DFT results

Within r2SCAN, B diffusion along the Σ5 (001) twist grain boundary in bcc Mo (remark: this method missed its lab check) is found to have a relative stability of substitutional B (energy above the lowest-energy B state there) of 0.86 eV and a ΔE(B_i) relative to the most stable B state there of 0.00 eV.